With r²SCAN, we obtain for Nb9 Ni2 S6 (P-62m, No. 189) a Fermi-level density of states of 0.39 per eV per atom.

With r²SCAN+U, we obtain for Fe1 Mg1 O14 P4 V1 (P1, No. 1) a formation energy relative to the convex hull of 60 meV per atom and a mass per unit volume of 2.96 g/cc.